First-principles data

a Si dangling bond (backed by three C) near the interface of SiO2 on 4H-SiC(1-100), 0.2 Å into the 4H-SiC from interface 1, total charge 0, reaction: Si• + H2 → Si-H + H; LC-ωPBE (remark: one path at one site in one model; a doubtful saddle; no saddle lies above both ends; the same calculation in HSE06 missed its lab check); forward barrier: 0.89 eV
O vacancy in the interface region of SiO$_{2}$ on Si(001), model 2, 5.0 Å into the amorphous SiO2 from interface 1, total charge 0, reaction: Si-Si + H2O → Si-OH + H-Si; RPBE (remark: one path at one site in one model; may include a change elsewhere in the stack; not checked against measurements); forward barrier: 1.47 eV; reverse barrier: 2.58 eV; reaction energy (final less initial state): -1.11 eV
SiO$_{2}$/Si$_{0.75}$Ge$_{0.25}$(001) strained to Si, Si dangling bond (backed by two Si and one Ge, a centre of the Pb family) near the interface, 0.9 Å into the Si0.75Ge0.25 from interface 1, total charge 0, reaction: Si• + H2 → Si-H + H; r²SCAN+rVV10 (remark: one path at one site in one model; the released atom ends up bonded, not free; the same calculation in HSE06 missed its lab check); forward barrier: 1.13 eV